DFT results

[r2SCAN+rVV10] Sn4SSe2Te (Pm): density = 5.858 g/cm^3, ⟨dNN⟩ = 2.733 Å, a-axis lattice constant = 4.687 Å, unit-cell parameter b = 4.151 Å, c-axis lattice parameter = 11.55 Å, conventional unit cell angle β = 90.22 deg
[MACE-MPA-0+D3(BJ) (machine-learned potential)] SnGe2SiO8 (#35), +1% isotropic strain within the (001) plane: energy relative to the unstrained structure = 2.186 meV/atom, mean biaxial stress (tension positive) = 3.507 GPa
[PET-MAD-S 1.6 (machine-learned potential)] Mo5Ge3 (#140), -1.6% isotropic strain within the (001) plane: energy relative to the unstrained structure = 10.24 meV/atom, mean biaxial stress (tension positive) = -6.973 GPa
[PBE] WRuO4 (#65): cell volume per atom = 11.1 Å³/atom